We ran HISS on V_O with NH added, near the amorphous Al2O3/amorphous InGa3Zn2O8 interface (at a depth of 0.3 Å in amorphous InGa3Zn2O8 from interface 1) (remark: one site in one model; shallow levels aren't counted; the passivant doesn't stay bonded at the defect) and found that its stable charge state at the a-InGa3Zn2O8 VBM is 2 e and its thermodynamically stable charge state for E_F at the a-InGa3Zn2O8 CBM is 0.00 e.

We ran TASK on O vacancy with 2 added H atoms near the amorphous HfO2/amorphous InGa3Zn2O8 interface (at a depth of 0.2 Å in amorphous HfO2 from interface 1) (remark: one site in one model; shallow levels aren't counted; the passivant doesn't stay bonded at the defect) and found that its stable charge state at the a-InGa3Zn2O8 VBM is 4 e and its thermodynamically stable charge state for E_F at the a-InGa3Zn2O8 CBM is 2 e.